{"formula": "ThRh2B2C", "sg": "I4/mmm, No. 139", "xc": "PBEsol+SOC", "ħω_p,a [eV]": 4.1, "plasma energy along the c axis [eV]": 4.8}
{"formula": "Zr5Rh3", "sg": "P63/mcm", "xc": "DFT (r2SCAN)", "Drude plasma frequency [eV]": 2.8, "root-mean-square Fermi velocity [×10⁶ m/s]": 0.27, "logarithmic moment ωln of the Eliashberg function [meV]": 7.8, "root-mean-square phonon energy ħω_2 weighted by electron–phonon coupling [meV]": 11, "λ⟨(ħω)²⟩ [meV²]": 150, "phonon energy ħω where cumulative λ(ω) reaches λ/2 [meV]": 7.2}
{"formula": "L12 ScAl3", "sg": "Pm-3m, No. 221", "xc": "DFT (r2SCAN)", "Drude plasma frequency [eV]": 5.9, "root-mean-square Fermi velocity [×10⁶ m/s]": 0.89, "electronic density of states N(EF) for both spin directions [per eV per atom]": 0.29, "EPC constant λ": 0.20, "transport e-ph coupling strength (λtr)": 0.21, "λtr-weighted median phonon energy [meV]": 32}
{"formula": "CaPdZnSi2", "sg": "I-4m2", "xc": "DFT (r2SCAN)", "ħω_p,a [eV]": 5.1, "plasma energy along the c axis [eV]": 5.5}
{"formula": "Ca3Mg4In4", "sg": "Immm, No. 71", "xc": "DFT (r2SCAN)", "ħω_p,a [eV]": 4.5, "Drude plasma frequency along b [eV]": 3.4, "plasma energy along the c axis [eV]": 3.3}
{"formula": "ScTe2", "sg": "Immm", "xc": "PBEsol+SOC", "Drude plasma frequency [eV]": 3.7, "root-mean-square Fermi velocity [×10⁶ m/s]": 0.62, "electronic density of states N(EF) for both spin directions [per eV per atom]": 0.35, "EPC constant λ": 0.41, "transport e-ph coupling strength (λtr)": 0.41, "λtr-weighted median phonon energy [meV]": 12}
{"formula": "Ni2GeSi", "sg": "Pmc21", "xc": "DFT (r2SCAN)", "Drude plasma frequency [eV]": 5.3, "root-mean-square Fermi velocity [×10⁶ m/s]": 0.72, "logarithmic moment ωln of the Eliashberg function [meV]": 21, "root-mean-square phonon energy ħω_2 weighted by electron–phonon coupling [meV]": 25, "λ⟨(ħω)²⟩ [meV²]": 140, "phonon energy ħω where cumulative λ(ω) reaches λ/2 [meV]": 21}
{"formula": "BaIrCuAl5", "sg": "Imm2, No. 44", "xc": "PBEsol+SOC", "ħω_p,a [eV]": 5.2, "Drude plasma frequency along b [eV]": 3.4, "plasma energy along the c axis [eV]": 3.9}